Simulation summary

We ran DFT (r2SCAN) on P substituting for Sb in FrMnSb [P4/nmm] (1 in 8) and found that its calculated widest gap near the Fermi level is 0.947 eV and its calculated gap between filled and empty levels is 0.947 eV. When the (100) surface of LaNi2SnP [P4/nmm] (4.3 Å film) is calculated with HSEsol, the calculated band gap is 0.0 eV. We ran DFT-LDA on neutral antisite Se on the Mo sublattice (site 3 of 4) in a sheet of TiMo₄S₈Se₂ (30-atom cell) (remark: doubtful) and found that its work function is 5.7 eV. We ran DFT (PBEsol) on a (001) film of Na₂TiO₃ (about 8 Å thick, with K for the outermost Na) and found that its ionization energy is 4.1 eV. We ran hybrid DFT (HSE06) on a Pt substitutional on Sc (site 1 of 2) in Sc₂S₃ [Fddd] (1 in 16) and found that its substitution energy is 5.6 eV. We ran DFT-LDA on a neutral H interstitial in In6ReO12 [R-3] (38-atom cell) and found that its net spin moment of the cell is 2.969 μB and its largest spin moment on one atom is 1.233 μB. When a Zn substitutional on Fe in L12 Fe₃Ga (1 in 24) is calculated with PBEsol+DMFT, the largest lasting moment of a d shell in the paramagnet is 1.712 μB and the largest instantaneous moment of a d shell is 2.285 μB. When the CsTlTe(11-20) surface [P3m1] (14.9 Å film) is calculated with TASK, the ionization energy is 2.8 eV. We ran hybrid DFT (HSE06) on a Cl substitutional on S in MgZnS₂ [P-4m2] (under +1.5% of biaxial strain in the (001) plane, 1 in 16) and found that its calculated gap between filled and empty levels is 0.000 eV. When the (001) facet of michenerite (PdBiTe) (10.0 Å film) is calculated with r2SCAN+SOC, the density of states within about 0.2 eV of the Fermi level is 0.451 states/eV per atom. When VMoGe₄ [Cmme] is calculated with DFT (r2SCAN), the density of states within about 0.4 eV of the Fermi level is 0.353 states/eV per atom, the shear modulus (Hill average) is 130.3 GPa, the Young's modulus (Hill average) is 307.8 GPa, the Poisson's ratio (Hill average) is 0.181, the longitudinal speed of sound in a polycrystal is 6.390 km/s and the transverse speed of sound in a polycrystal is 3.988 km/s. We ran hybrid DFT (HSE06) on a neutral Fe vacancy in Sr₃Fe₂O₄Cl₂ [I4/mmm] (33-atom cell) and found that its net spin moment of the cell is 18 μB and its largest spin moment on one atom is 3.399 μB.